DFT results

1. Al₃Pt [#62]: r2SCAN magnetization M 0.0 μB/atom
2. Ga₁₂Mg₁₁O₄₄Y₁₀ [#2]: r2SCAN magnetization M 0.0 μB/atom
3. GeLa₂Ru₂ [#71]: r2SCAN magnetization M 0.0 μB/atom
4. O₃PbZr [#46]: PBEsol magnetization M 0.0 μB/atom